Simulation summary

With PBEsol ΔSCF on r2SCAN geometries, we obtain for interstitial O complexed with interstitial O (O_i–O_i) in Si (silicon) (charge 0, atom: Si with 2 O at 1.62 Å and 2 Si at 2.30 Å, 1.6 Å from the defect) (remark: such values missed their lab check; one k-point can split like atoms by about 0.3 eV; the frozen core may make Si's shifts 10 to 20% too large; r2SCAN's shift here is over 25% off that measured for like bonds) a Si 2p binding energy shift with respect to the pristine bulk of 0.94 eV.
With PBEsol ΔSCF on HSE06 geometries, we obtain for a Si atom (bonded to 4 O at 1.61 to 1.65 Å; 4.3 Å into the amorphous SiO2 from the interface) in a stack of SiO2 on a 4H-SiC(1-100) substrate (remark: atoms' shifts narrowly missed their lab check; one small model of the interface; the frozen core made Si's shifts 12% too large in test molecules; includes this model's interface dipole) a Si 2p CLS vs. mean BE inside 4H-SiC of 2.62 eV, an initial-state part of the Si 2p XPS chemical shift, measured from the mean peak position inside the 4H-SiC of 1.14 eV and a final-state contribution to the Si 2p core-level shift relative to the mean line inside the 4H-SiC of 1.48 eV.
Calculations on a Si atom (bonded to 1 O at 1.66 Å and 3 Si at 2.28 to 2.54 Å; 1.3 Å from the defect's centre; 0.9 Å into the Si from the interface) at an O vacancy (charge 0; 0.4 Å into the Si from the interface) in a stack of SiO2-covered Si(001) strained by 1.5% in biaxial compression with HSE06 ΔSCF (remark: atoms' shifts narrowly missed their lab check; one small model of the interface; the frozen core made Si's shifts 12% too large in test molecules) yield a binding-energy shift of the Si 2p photoemission line from its mean position in the defect-free Si interior of 0.87 eV.
With PBEsol ΔSCF on HSE06 geometries, we obtain for a Si atom (bonded to 1 O at 1.88 Å and 3 Si at 2.33 to 2.37 Å; 2.5 Å from the defect's centre; 0.7 Å into the Si0.75Ge0.25 from the interface) at interstitial H (charge +1; 1.3 Å into the amorphous SiO2 from the interface) in a stack of Si0.75Ge0.25(110)/SiO2 heterostructure with the Si0.75Ge0.25 epitaxially strained to Si (remark: atoms' shifts narrowly missed their lab check; one small model of the interface; the frozen core made Si's shifts 12% too large in test molecules) a ΔE_B(Si 2p) with respect to the mean E_B inside the Si0.75Ge0.25 without the defect of 1.24 eV, a Si 2p core-level shift in the initial-state approximation, relative to the average for atoms inside the Si0.75Ge0.25 in the absence of the defect of 1.20 eV and a Si 2p CLS, final-state term (zero at the mean line inside defect-free Si0.75Ge0.25) of 0.04 eV.
With r2SCAN ΔSCF on HSE06 geometries, we obtain for a Si atom (bonded to 4 O at 1.59 to 1.67 Å; 1.9 Å into the amorphous SiO2 from the SiO2/HfO2 interface nearest the channel's upper face) in a stack of HfO2/N-incorporated SiO2 on (001) silicon (remark: atoms' shifts narrowly missed their lab check; one small model of the interface; the frozen core made Si's shifts 12% too large in test molecules; includes this model's interface dipole) a Si 2p XPS peak shift towards higher binding energy from the average position inside the elemental silicon of 3.71 eV.